DFT results

bare Mo(110) surface, reaction FC6H4NH2 → C6H5FN* + H* (by C-H scission), 1.12 nm² supercell, gas pressure 10 Pa
functional: transition-state theory on r²SCAN+rVV10
remark: this method missed its lab check on sticking probabilities; assumes that the H is carried off; with estimated vibrations
log10 of the net turnover frequency in s⁻¹ at 150 °C, neglecting competing reactions: 3.7
log10 of the net turnover frequency in s⁻¹ at 250 °C, neglecting competing reactions: 4.3
log10 of the net turnover frequency in s⁻¹ at 350 °C, neglecting competing reactions: 4.3
log10 of the net turnover frequency in s⁻¹ at 450 °C, neglecting competing reactions: 4.3

amorphous SiO2 with 4.1 OH/nm², reaction [C2H3O2]* + MoOCl4 → Cl* + [C2H3O2]MoOCl3 at a full inhibitor layer of acetic acid (bound by AcOH + OH* → C2H3O2* + H2O; 3.4 per nm²), less one molecule per cell,, 1.45 nm² supercell, gas pressure 10 Pa
functional: transition-state theory on HSE06-D3(BJ)//r²SCAN+rVV10
remark: not checked against measurements; from a constrained structure, not a true saddle; one patch of a glass that a learned potential made; the slab has a lower form; with estimated vibrations
log10 of the net turnover frequency in s⁻¹ at 250 °C, neglecting competing reactions: -10.7
log10 of the net turnover frequency in s⁻¹ at 400 °C, neglecting competing reactions: -8.4
log10 of the net turnover frequency in s⁻¹ at 550 °C, neglecting competing reactions: -6.9

a-Si3N4 with 4.3 NH2/nm² and 4.3 NH/nm², reaction [C7H5O2]* + HfCl4 → Cl* + [C7H5O2]HfCl3 at a full inhibitor layer of benzoic acid (bound by PhCOOH + NH2* → C7H5O2* + NH3; 4.3 per nm²), 1.16 nm² supercell, gas pressure 10 Pa
functional: transition-state theory on HSE06-D3(BJ)//r²SCAN+rVV10
remark: not checked against measurements; a higher saddle may lie on the way; its edge-sharing tetrahedra may be unusually reactive; one patch of a glass that a learned potential made; the slab has a lower form; with estimated vibrations
log10 of the net turnover frequency in s⁻¹ at 150 °C, neglecting competing reactions: -28.9
log10 of the net turnover frequency in s⁻¹ at 250 °C, neglecting competing reactions: -23.7
log10 of the net turnover frequency in s⁻¹ at 350 °C, neglecting competing reactions: -20.2

bare W(110) surface, reaction Mo(NtBu)2(NMe2)2 → Mo(NtBu)2(NMe2)* + NMe2* (Mo(NtBu)2(NMe2)2 = bis(tert-butylimido)bis(dimethylamido)molybdenum) at a full inhibitor layer of (dimethylamino)trimethylsilane (bound by SiMe3(NMe2) → SiC5H14N* + ½ H2; 2.0 per nm²), 1.48 nm² supercell, gas pressure 10 Pa
functional: transition-state theory on rev-vdW-DF2//r²SCAN+rVV10
remark: not checked against measurements; a product has no bond to the surface, and might desorb; an unconfirmed saddle; its electronic state is in doubt; the inhibitors move aside, over an unknown barrier; with estimated vibrations
log10 of the net turnover frequency in s⁻¹ at 150 °C, neglecting competing reactions: -30.8
log10 of the net turnover frequency in s⁻¹ at 250 °C, neglecting competing reactions: -26.2
log10 of the net turnover frequency in s⁻¹ at 350 °C, neglecting competing reactions: -23.2